DFT results

## Ta (tantalum) (space group Im-3m, cubic), constant hydrostatic P = 4 GPa, tension ∥ [111], other σ_ij relaxed, σ and ε referenced to the state under P alone
r2SCAN results
true tensile stress at 1% strain: 2.07 GPa
true tensile stress at 2.5% strain: 5.21 GPa
true tensile stress at 5% strain: 9.89 GPa
true tensile stress at 7.5% strain: 12.7 GPa
true tensile stress at 8.8% strain: 12.8 GPa

## NiAl (nickel monoaluminide) (space group Pm-3m, cubic), stretched along [100], otherwise unconstrained
RPBE results
remark: past the first instability in r2SCAN
true tensile stress at 40% strain: 27.5 GPa
true tensile stress at 42.5% strain: 29.6 GPa
true tensile stress at 45% strain: 31.5 GPa
true tensile stress at 47.5% strain: 33.0 GPa
true tensile stress at 50% strain: 34.2 GPa
true tensile stress at 52.5% strain: 35.1 GPa